DFT results

Ti2RuZn [P4/mmm], neutral Ti-on-Ru antisite, 32-atom cell; DFT (r2SCAN); density of states within about 0.4 eV of the Fermi level 0.669 states/eV per atom
(100) ScGeSe surface [P4/nmm, #129], 5.5 Å thick; PET-OMat-S (machine-learned potential); surface energy 1.08 J/m2
Rb2K2Zn2SiGe [Amm2]; DFT (r2SCAN); bulk modulus 18 GPa
ordered Hf0.5Ti0.5VN2 [R3m, #160]; MACE-MPA-0 (machine-learned potential); elastic constant C44 143.8 GPa; Poisson's ratio (Hill average) 0.292; longitudinal speed of sound in a polycrystal 7.029 km/s; transverse speed of sound in a polycrystal 3.810 km/s; elastic Debye temperature 593.6 K
Zr2Ti3CrN6 [Amm2], neutral N vacancy (site 3 of 6), 24-atom cell; PBEsol+DMFT; largest lasting moment of a d shell in the paramagnet 2.385 μB; largest instantaneous moment of a d shell 2.836 μB
BaZrGeO5 [C2/c], Bi substituting for Ge, 1 in 4; SCAN+rVV10; net spin moment of the cell 1 μB; largest spin moment on one atom 0.218 μB
ordered Mg0.5Cd0.5S0.75Se0.25 [P4/mmm, #123]; AM05; elastic constant C33 144.7 GPa; elastic constant C44 38.42 GPa; Poisson's ratio (Hill average) 0.256; longitudinal speed of sound in a polycrystal 5.309 km/s; transverse speed of sound in a polycrystal 3.041 km/s; elastic Debye temperature 371.7 K
WNb2Si3C6 [P3m1, #156], carbon-site germanium (site 1 of 6), 1/24 substitution; DFT (r2SCAN); lattice constant a 3.230 Å; lattice constant c 16.44 Å; mean distance from the doped site to its 4 nearest neighbours 2.197 Å; change in volume per atom 3.187 %
FeOCl-type zirconium nitride chloride, 2D sheet, 3 ML; TM; hole mass (harmonic mean over directions) 0.466 m_e
Zn2MgSe2Te [Cm, #8]; DFT-PBEsol; volume 25.5 Å³/atom
AlNb2TaB8 [P6/mmm, #191], tantalum-site titanium, 1/4 substitution; hybrid DFT (HSE06); density of states within about 0.4 eV of the Fermi level 0.212 states/eV per atom
GeSi5C5Sn [P3], V substituting for Si (site 1 of 3), 1 in 15; PET-OMat-S (machine-learned potential); substitution energy 1.61 eV